First-principles data

compound	case	theory	N-Si bond distance at the defect in the 64-site cell with one k-point [Å]	total spin moment m_spin [μB]
gallium phosphide	silicon–nitrogen complex (Si_Ga–N_P), charge state 0, C_3v symmetry	r2SCAN	1.837	1